rev-vdW-DF2//r2SCAN+rVV10 run on amorphous HfO2 with 6.7 OH per nm², reaction O-H* + Mo(PhEt)2 → O-Mo(PhEt)(PhEt·H)* (Mo(PhEt)2 = bis(ethylbenzene)molybdenum), 1.19 nm² cell (remark: r2SCAN+rVV10 missed its lab check on barriers; a lower path may exist; crowded by its periodic images; one patch of a glass that a learned potential made) finished: activation barrier relative to the adsorbed state = 1.59 eV, apparent activation energy relative to the separated reactants = 0.43 eV
r2SCAN+rVV10 run on bare TiSi2(001) in the C54 phase, reaction C4H9S* + H2O → BuSH + OH* at a full inhibitor layer of butanethiol (bound by BuSH → C4H9S* + H*; 5.1 per nm²), 1.57 nm² cell (remark: this method missed its lab check on layers' densities and losses; a higher saddle may lie on the way; the slab has a lower form) finished: activation barrier relative to the adsorbed state = 0.47 eV, apparent activation energy relative to the separated reactants = 0.23 eV
optB88-vdW//r2SCAN+rVV10 run on (101) face of α-cristobalite (SiO2) bearing 4.9 OCH3 groups per square nanometer, reaction RuO4 → RuO4* (with its Ru=O added across a bond of the surface's Si, which opens), 1.63 nm² cell (remark: r2SCAN+rVV10 missed its lab check on barriers) finished: activation barrier relative to the adsorbed state = 1.96 eV, apparent activation energy relative to the separated reactants = 1.42 eV
rev-vdW-DF2//r2SCAN+rVV10 run on NH2/NH-terminated amorphous Si3N4 (4.3 NH2/nm², 4.3 NH/nm²), reaction N-H* + Si(NCO)4 → N-Si(NCO)3* + HNCO, 1.16 nm² cell (remark: r2SCAN+rVV10 missed its lab check on barriers; its edge-sharing tetrahedra may be unusually reactive; one patch of a glass that a learned potential made; the slab has a lower form) finished: activation barrier relative to the adsorbed state = 0.42 eV, apparent activation energy relative to the separated reactants = -0.40 eV
ωB97M-V//r2SCAN+rVV10 run on H-passivated Si(100)-2×1 with each dimer atom bonded to one H, reaction Si-H* + SnCl4 → Si-SnCl3* + HCl, 1.18 nm² cell (remark: r2SCAN+rVV10 missed its lab check on barriers; an approximate top, which may be no true saddle) finished: activation barrier relative to the adsorbed state = 1.43 eV, apparent activation energy relative to the separated reactants = 0.92 eV
rev-vdW-DF2//r2SCAN+rVV10 run on clean Mo(110), reaction C5H13O2Si* + H2 → C5H14O2Si + H* at a full inhibitor layer of trimethoxy(propyl)silane (bound by Si(nPr)(OMe)3 → SiC5H13O2* + CH2O* + ½ H2; 2.0 per nm²), 1.54 nm² cell (remark: r2SCAN+rVV10 missed its lab check on layers' densities and losses; a lower path may exist; an unconfirmed saddle; the saddle may be that of another motion) finished: activation barrier relative to the adsorbed state = 0.98 eV, apparent activation energy relative to the separated reactants = 0.93 eV
optB88-vdW//r2SCAN+rVV10 run on clean Cu(111), reaction C8H20NSi* + H2O → SiMe2(nBu)(NMe2) + OH* at a full inhibitor layer of butyl(dimethylamino)dimethylsilane (bound by SiMe2(nBu)(NMe2) → SiC8H20N* + ½ H2; 1.3 per nm²), 1.48 nm² cell (remark: r2SCAN+rVV10 missed its lab check on layers' densities and losses) finished: activation barrier relative to the adsorbed state = 1.21 eV, apparent activation energy relative to the separated reactants = 0.79 eV, reaction energy to the adsorbed products, relative to the separated reactants = -0.79 eV, reaction energy from the separated reactants to the separated products = 0.55 eV, reaction energy for desorption of the gaseous product = 1.34 eV
RPBE//r2SCAN+rVV10 run on TiN(111) with θ(O) = 1 at the next N sites and θ(H) = 1/3 on top of the O, reaction O-H* + Hf(MeCp)2Me2 → O-Hf(MeCp)Me2* + MeCpH (Hf(MeCp)2Me2 = dimethylbis(methylcyclopentadienyl)hafnium), 1.62 nm² cell (remark: r2SCAN+rVV10 missed its lab check on barriers; a higher saddle may lie on the way; an unconfirmed saddle) finished: activation barrier relative to the adsorbed state = 1.65 eV, apparent activation energy relative to the separated reactants = 1.88 eV
RPBE//r2SCAN+rVV10 run on clean Ru(0001), reaction C2F3O2* + H2 → CF3COOH + H* at a full inhibitor layer of CF3COOH (bound by CF3COOH → C2O2F3* + ½ H2; 6.3 per nm²), 1.57 nm² cell (remark: r2SCAN+rVV10 missed its lab check on layers' densities and losses) finished: activation barrier relative to the adsorbed state = 0.90 eV, apparent activation energy relative to the separated reactants = 0.90 eV, reaction energy to the adsorbed products, relative to the separated reactants = 0.18 eV, reaction energy from the separated reactants to the separated products = -2.33 eV, reaction energy for desorption of the gaseous product = -2.51 eV
optB88-vdW//r2SCAN+rVV10 run on amorphous WO3 with 4.1 OH per nm² (a model of tungsten's native oxide), carrying the product of O-H* + Ru(C6H6)(chd) → O-Ru(C6H6)(chd·H)*, reaction Ru(C6H6)(chd·H)* + H2 → RuH(C6H6)* + chd·H2, 1.46 nm² cell (remark: not checked against measurements; a lower path may exist; one patch of a glass that a learned potential made) finished: activation barrier relative to the adsorbed state = 0.63 eV, apparent activation energy relative to the separated reactants = 0.50 eV
optB88-vdW//r2SCAN+rVV10 run on hydroxylated rutile-type SnO2(110) with 4.7 μ1-OH and 4.7 μ2-OH per nm², reaction O-H* + HfCp(NMe2)3 → O-Hf(NMe2)3* + CpH (with further changes of bonds; HfCp(NMe2)3 = (cyclopentadienyl)tris(dimethylamido)hafnium), 1.29 nm² cell (remark: r2SCAN+rVV10 missed its lab check on barriers; a higher saddle may lie on the way; a lower path may exist; an electron probably moves on adsorption; sensitive to the slab's thickness) finished: activation barrier relative to the adsorbed state = 0.99 eV
r2SCAN+rVV10 run on hydrogen-passivated Si0.5Ge0.5(100)-(2×1) surface with a single H on every dimer atom, reaction Ge-H* + MoCl5 → Ge-MoCl4* + HCl, 1.22 nm² cell (remark: this method missed its lab check on barriers; one random arrangement of the alloy) finished: activation barrier relative to the adsorbed state = 0.56 eV, apparent activation energy relative to the separated reactants = -0.27 eV